First-principles data

r²SCAN ΔSCF gives a Zn atom (neighbours O at 1.91, 1.98, 2.08 and 2.24 Å; H at 1.79 Å; nearest metal In at 3.08 Å; 1.79 Å from the defect) at interstitial H (charge -1; as H on metal; nearest metals Zn at 1.8 Å, In at 2.0 Å, Ga at 2.8 Å, Ga at 3.1 Å and In at 3.2 Å) in amorphous InGaZnO$_4$ (a-InGaZnO$_4$) (remark: not checked against measurements; a learned potential made the glass; usually not the lowest form at this charge; without the cell's charged background, about 0.2 eV higher per unit of positive charge) a Zn 2p core-level binding energy shift relative to the Zn average in the defect-free film of -0.27 eV.